Computed values

With ωB97M-V//ωB97X-D3(BJ), we obtain for the gas-phase dissociative ionization e⁻ + AsCl2(NCO) → AsCl(NCO)⁺ + Cl + 2 e⁻ (remark: not checked against measurements) a thermodynamic energy threshold E<sub>thr</sub> at 0 K of 11.49 eV.

With DD-r2SCAN, we obtain for iridium at an interstitial site (Ir<sub>i</sub>) in diamond cubic elemental silicon (Fd-3m) (net magnetization 0 μB (q = +1), 1 μB (q = 0)) (remark: the spin is unsure; such values missed their lab check) a vertical emission energy for radiative capture of an electron by the defect in charge state +1 of 0.80 eV, a vertical photoionization energy for electron emission from charge state 0 of 1.00 eV, a vertical luminescence energy for valence-band hole capture, initial defect charge 0 of 0.15 eV and a vertical absorption energy for exciting a valence band electron to the defect at charge +1 of 0.35 eV.

Calculations on a Zn atom (neighbours O at 1.82, 1.89 and 1.95 Å; nearest metal Zn at 2.68 Å; 3.0 Å from the defect) at an O vacancy (charge +2; the missing O was bonded to 2 In and 2 Zn; nearest metals Zn at 2.0 Å, In at 2.4 Å, In at 2.4 Å, Zn at 3.0 Å and Ga at 3.4 Å) in amorphous In-Ga-Zn oxide (In:Ga:Zn = 1:1:2) with DFT-r2SCAN (remark: such values missed their lab check; a learned potential made the glass; includes a lasting rearrangement of the glass) yield a C_Q(⁶⁷Zn) of 54.3 MHz and an asymmetry parameter η of the electric field gradient tensor of 0.48.

Calculations on amorphous indium gallium oxide (In:Ga = 1:2 in atomic ratio) with interstitial fluorine (fluoride site in the -1 state, F–cation distances 2.01 Å (Ga), 2.21 Å (In), 2.30 Å (In), E<sub>F</sub> at the CB edge, vs. ½F<sub>2</sub>) with DFT-HSE06 (remark: a learned potential made the glass; not checked against measurements; one site in one model; includes a lasting rearrangement of the glass) yield a defect formation energy, q = -1 of -3.39 eV.

With TASK, we obtain for a Si dangling bond (backed by three O) near the interface of SiO2 on Si(001) under 1.5% biaxial compression (3.3 angstroms inside the SiO<sub>2</sub> (amorphous) from interface 2) (remark: one site in one model; shallow levels aren't counted) a charge state stable for all Fermi levels in the Si band gap of 0.00 e.

With r2SCAN on r2SCAN+rVV10 geometries, we obtain for a surface O atom (bonded to Si, and to C of the adsorbate; 1.8 Å below the adsorbate-free surface's top heavy atom) beside reacted CoCp(CO)2 (inserted into a surface Si-O bond) on dehydrated amorphous SiO<sub>2</sub> surface exposing strained silicon atoms and bearing 1.4 free OH groups per square nanometer (coverage = 0.69/nm2) (remark: one small patch, and a learned potential made the glass; the surface is metastable, as it has a lower form; other products may be lower) an O Bader charge (ground state) of -1.38 e and a Bader charge of O with the core hole (hole charge included) of -0.81 e.

With ωB97M-V/SMD//B3LYP-D4 with 12 explicit outer waters, we obtain for aqueous [Rh(OH)3(H2O)3] (octahedral, singlet) an average total IAO charge on the outer-sphere water molecules of -0.13 e.

With DFT-r2SCAN, we obtain for a Ga atom (bonded to 4 O; 3.40 Å from the defect) at an O vacancy (charge +2; the missing O was bonded to 1 In, 1 Ga and 1 Zn; nearest metals Zn at 2.4 Å, In at 2.5 Å, Ga at 2.8 Å, Zn at 3.1 Å and Zn at 3.3 Å) in amorphous InGaZnO_x (In/Ga/Zn molar ratio 1/3/2) (remark: not checked against measurements; a learned potential made the glass; without the cell's charged background, about 0.2 eV higher per unit of positive charge; with the core hole its sign may differ) an initial-state Ga 1s core-level shift (CLS) from the mean Ga binding energy in the defect-free film of -0.10 eV and a defect-induced initial-state shift in the Ga 1s binding energy of the same atom of -0.05 eV.

With PBEsol + Kubo-Greenwood, we obtain for randomly distributed Al_Ru substitutional defects in cubic RuAl (ruthenium monoaluminide) (Pm-3m) (11.8 defects per 100 lattice sites, i.e. 24% of the Ru sublattice, static lattice, directionally averaged) (remark: not checked against measurements) an electrical resistivity in the T → 0 limit of 124 micro-ohm cm and a residual resistivity per unit defect concentration of 11 μΩ cm per % of sites.

With r2SCAN+rVV10, we obtain for polar orthorhombic (Pca21) HfO2 with Pb on 6.25% of the cation sites and compensating vacancies on 3.12% of the O sites (stress-free, one quasi-random Hf30Pb2O62 cell) (remark: not checked against measurements) a Hill average of the bulk modulus, K<sub>H</sub> of 196 GPa and a G<sub>VRH</sub> of 106 GPa.

Calculations on 4H-LaInO<sub>3</sub> (fully relaxed, space group P31c) with r2SCAN+rVV10 (remark: not checked against measurements; the 4H hexagonal cell is probably only metastable; the 4H hexagonal cell's phonons weren't tested) yield a mean bond distance around La of 2.451 angstrom, a La effective coordination number of 5.7, a mean bond distance around In of 2.174 angstrom and an In effective coordination number of 5.8.

Calculations on adsorbed Al(CH<sub>3</sub>)<sub>2</sub>F on Al-terminated Al<sub>3</sub>Ti(110) with r2SCAN+rVV10//rev-vdW-DF2 (remark: the same calculation in rev-vdW-DF2 missed its lab check; some starts fell apart, so it may be short-lived) yield an E<sub>ads</sub> (negative if bound) of -1.55 eV and a formation energy referenced to solid Al and gas-phase CH<sub>4</sub>, HF and H<sub>2</sub> of -1.54 eV.

With harmonic transition-state theory on optB88-vdW//rev-vdW-DF2, we obtain for the surface reaction HF(ads) + O(ads) → OH(ads) + F(ads) on Mo(110) bearing 6.2 preadsorbed O per nm² (A = 1.12 nm²) (remark: the same calculation in rev-vdW-DF2 missed its lab check on clean surfaces' barriers) a log10 of the forward reaction rate per site in s⁻¹ at unit coverages and 200 °C of 12.7, a log10 of the forward reaction rate per site in s⁻¹ at unit coverages and 300 °C of 12.8, a log10 of the forward reaction rate per site in s⁻¹ at unit coverages and 400 °C of 12.8 and a log10 of the site-normalized backward rate constant in s⁻¹ at unit coverages, 300 °C of 7.3.

With PBEsol ΔSCF on r2SCAN+rVV10 geometries, we obtain for a surface Zr atom (bonded to 6 O, and to Cl of the adsorbate; 1.6 Å below the adsorbate-free surface's top heavy atom; one of 2 alike) beside the adsorbed product of the step O-H* + SiCl4 → O-SiCl3* + HCl on (-111)-oriented monoclinic ZrO<sub>2</sub> after surface hydroxylation (4.5 × 10¹⁴ OH/cm² in bridging sites) (coverage = 0.75/nm2) (remark: its lab check passed, but had no case like this; the product may have lower forms; less sure for a transition metal in a compound) a Zr 3d5/2 CLS relative to the substrate component of -0.01 eV.

Calculations on free-standing Al<sub>2</sub>O<sub>3</sub>(001) (θ parent phase, C2/m, thickness of 6 cation layers) (indexed on a 11.8 × 2.9 × 5.6 Å cell, 2×1 cell, with 2 × (O replaced by 2 F) on each face per 34 Å² cell) with r2SCAN+rVV10 (remark: not checked against measurements) yield a surface stress f along the 5.81 Å cell axis (f > 0 for tension) of 0.06 N/m, a diagonal component of the surface stress tensor perpendicular to the 5.81 Å lattice vector (tension taken as positive) of 0.45 N/m and a surface shear stress magnitude along the 5.81 Å cell vector of 0.01 N/m.

With r2SCAN+rVV10, we obtain for rutile-phase TiO<sub>2</sub> containing 1 Al in place of Ti and 1 F in place of O per 8 formula units ((101) epilayer commensurately strained on SnO<sub>2</sub>, most stable atomic arrangement identified, sp. gr. P1) (remark: not checked against measurements; for one orientation of the dopants) a Ti effective coordination number of 5.2, a Δr<sub>max</sub>(Ti) from the ideal site of 0.31 angstrom, a Δr<sub>max</sub>(O) from the ideal site of 0.08 angstrom and a Δr<sub>max</sub>(F) from the ideal site of 0.15 angstrom.